the [Sn(H2O)5]²⁺ complex in water (roughly square pyramidal, singlet) was studied in B3LYP-D4/C-PCM with no outer waters, where its maximum harmonic vibrational wavenumber equals 3817 cm^-1.

Within B3LYP-D4/C-PCM with no outer waters, the [Y(NO3)(H2O)7]²⁺ complex in water (capped square antiprismatic, singlet, ligand bound by 2 O; ligand, in any protonation state: nitrate) is found to have a maximum harmonic vibrational wavenumber of 3840 cm^-1.

Within B3LYP-D4/C-PCM with no outer waters, the [NbO(H3SiO4)(OH)2(H2O)2] species in an aqueous medium (distorted octahedral, singlet, ligand bound by 1 O, protonated at O ×3; ligand, in any protonation state: silicate) is found to have a maximum harmonic vibrational wavenumber of 3813 cm^-1.

the aqueous species Al(H3SiO4)2(H2O)4⁺ (octahedral, singlet, ligand bound by 2 O, protonated at O ×6; ligand, in any protonation state: silicate) was studied in B3LYP-D4/C-PCM with no outer waters, where its maximum harmonic vibrational wavenumber equals 3813 cm^-1.

the [WO(H2PO4)2(OH)2(H2O)] species in an aqueous medium (distorted octahedral, singlet, ligand bound by 2 phosphoryl O, protonated at phosphoryl O ×4; ligand, in any protonation state: phosphate) was studied in B3LYP-D4/C-PCM with no outer waters, where its maximum harmonic vibrational wavenumber equals 3777 cm^-1.

Within B3LYP-D4/C-PCM with no outer waters, the [Cu(NH2OH)(H2O)5]²⁺ complex in water (octahedral, doublet, ligand bound by 1 amine N, protonated at O on N; ligand, in any protonation state: hydroxylamine) is found to have a maximum harmonic vibrational wavenumber of 3839 cm^-1.

[SnF2(OH)2]²⁻ dissolved in water (seesaw geometry, singlet state) was studied in B3LYP-D4/C-PCM with no outer waters, where its maximum harmonic vibrational wavenumber equals 3780 cm^-1.

the aqueous species RhCl2(H2O)4⁺ (S = 0 state in an octahedral environment) was studied in B3LYP-D4/C-PCM with no outer waters, where its maximum harmonic vibrational wavenumber equals 3774 cm^-1.

the aqueous species ZnF(H2O)5⁺ (S = 0 state in an octahedral environment) was studied in B3LYP-D4/C-PCM with no outer waters, where its maximum harmonic vibrational wavenumber equals 3830 cm^-1.

[MoO3(C3H4O3)]²⁻ dissolved in water (distorted trigonal bipyramidal, singlet, ligand bound by 1 alcohol O and 1 carboxyl O; ligand, in any protonation state: L-lactate) was studied in B3LYP-D4/C-PCM with no outer waters, where its maximum harmonic vibrational wavenumber equals 3130 cm^-1.

the [Zr(NO2)(OH)3(H2O)2] species in an aqueous medium (distorted octahedral, singlet, ligand bound by 1 O; ligand, in any protonation state: nitrite) was studied in B3LYP-D4/C-PCM with no outer waters, where its maximum harmonic vibrational wavenumber equals 3842 cm^-1.

the [Cd(C2H7NO)(H2O)4]²⁺ complex in water (octahedral, singlet, ligand bound by 1 alcohol OH and 1 amine N, protonated at coordinated alcohol O; ligand, in any protonation state: ethanolamine) was studied in B3LYP-D4/C-PCM with no outer waters, where its maximum harmonic vibrational wavenumber equals 3830 cm^-1.

aqueous [Ni(NH3)(OH)(H2O)4]⁺ (octahedral, triplet) was studied in B3LYP-D4/C-PCM with no outer waters, where its maximum harmonic vibrational wavenumber equals 3827 cm^-1.

the [Ga(C2H4N4)(OH)(H2O)4]²⁺ complex in water (octahedral, singlet, ligand bound by 1 ring N, protonated at ring N; ligand, in any protonation state: 3-amino-1,2,4-triazole) was studied in B3LYP-D4/C-PCM with no outer waters, where its maximum harmonic vibrational wavenumber equals 3822 cm^-1.

the aqueous species Ni(C2HO4)(H2O)5⁺ (octahedral, triplet, ligand bound by 1 carboxyl O, protonated at carboxyl O; ligand, in any protonation state: oxalate) was studied in B3LYP-D4/C-PCM with no outer waters, where its maximum harmonic vibrational wavenumber equals 3824 cm^-1.

the [Cu(H2PO4)2(H2O)4] species in an aqueous medium (octahedral, doublet, ligand bound by 2 phosphoryl O, protonated at phosphoryl O ×4; ligand, in any protonation state: phosphate) was studied in B3LYP-D4/C-PCM with no outer waters, where its maximum harmonic vibrational wavenumber equals 3840 cm^-1.

aqueous [Ge(C2H4NO2)(OH)4]⁻ (octahedral, singlet, ligand bound by 1 amine N and 1 carboxyl O; ligand, in any protonation state: glycinate) was studied in B3LYP-D4/C-PCM with no outer waters, where its maximum harmonic vibrational wavenumber equals 3810 cm^-1.

the [Hg(NH3)2(H2O)3]²⁺ complex in water (trigonal bipyramidal, spin multiplicity 1) was studied in B3LYP-D4/C-PCM with no outer waters, where its maximum harmonic vibrational wavenumber equals 3840 cm^-1.

aqueous [GaF3(OH)(H2O)2]⁻ (octahedral, singlet) was studied in B3LYP-D4/C-PCM with no outer waters, where its maximum harmonic vibrational wavenumber equals 3831 cm^-1.

Within B3LYP-D4/C-PCM with no outer waters, aqueous [Zn(NCS)(H2O)5]⁺ (octahedral, singlet, ligand bound by 1 N; ligand, in any protonation state: thiocyanate) is found to have a maximum harmonic vibrational wavenumber of 3829 cm^-1.

Within B3LYP-D4/C-PCM with no outer waters, the [Pd(NH2OH)2(H2O)2]²⁺ complex in water (square planar, singlet, ligand bound by 2 amine N, protonated at O on N ×2; ligand, in any protonation state: hydroxylamine) is found to have a maximum harmonic vibrational wavenumber of 3779 cm^-1.

aqueous C2O4²⁻ (singlet; ligand, in any protonation state: oxalate) was studied in B3LYP-D4/C-PCM with no outer waters, where its maximum harmonic vibrational wavenumber equals 1553 cm^-1.

the [Hf(C3H2O4)(H2O)6]²⁺ complex in water (square antiprismatic, singlet, ligand bound by 2 carboxyl O; ligand, in any protonation state: malonate) was studied in B3LYP-D4/C-PCM with no outer waters, where its maximum harmonic vibrational wavenumber equals 3811 cm^-1.

aqueous [ZrCl(OH)2(H2O)3]⁺ (distorted octahedral, singlet) was studied in B3LYP-D4/C-PCM with no outer waters, where its maximum harmonic vibrational wavenumber equals 3849 cm^-1.

Within B3LYP-D4/C-PCM with no outer waters, aqueous [CrF3(OH)(H2O)2]⁻ (octahedral, quartet) is found to have a maximum harmonic vibrational wavenumber of 3822 cm^-1.

Within B3LYP-D4/C-PCM with no outer waters, aqueous-phase [CuF3(H2O)]− (square planar, doublet) is found to have a maximum harmonic vibrational wavenumber of 3821 cm^-1.

Within B3LYP-D4/C-PCM with no outer waters, the [Ba(OH)2(H2O)5] species in an aqueous medium (distorted capped trigonal prismatic, singlet) is found to have a maximum harmonic vibrational wavenumber of 3849 cm^-1.

the [FeCl6]³⁻ trianion in the aqueous phase (sextet state, octahedral geometry) was studied in B3LYP-D4/C-PCM with no outer waters, where its maximum harmonic vibrational wavenumber equals 243 cm^-1.

Within B3LYP-D4/C-PCM with no outer waters, aqueous [Ru(C4H5NO4)(H2O)3]⁺ (octahedral, doublet, ligand bound by 1 amine N and 2 carboxyl O; ligand, in any protonation state: L-aspartate) is found to have a maximum harmonic vibrational wavenumber of 3795 cm^-1.

the [In(C2H4NO2)(H2O)4]²⁺ complex in water (octahedral, singlet, ligand bound by 1 O on N and 1 carbonyl O, protonated at amide N; ligand, in any protonation state: acetohydroxamate) was studied in B3LYP-D4/C-PCM with no outer waters, where its maximum harmonic vibrational wavenumber equals 3797 cm^-1.

the [TaO(OH)3(H2O)2] species in an aqueous medium (S = 0 state in a distorted octahedral environment) was studied in B3LYP-D4/C-PCM with no outer waters, where its maximum harmonic vibrational wavenumber equals 3827 cm^-1.

Within B3LYP-D4/C-PCM with no outer waters, aqueous [Pb(NO3)2(H2O)2] (roughly pentagonal pyramidal, singlet, ligand bound by 4 O; ligand, in any protonation state: nitrate) (remark: a structure keeps a stray imaginary mode) is found to have a maximum harmonic vibrational wavenumber of 3826 cm^-1.